First-principles data

formula	space group	system	method	volume [A^3/atom]
Zr2TaNbN4	P2/m	at 8 GPa	DFT-PBE	11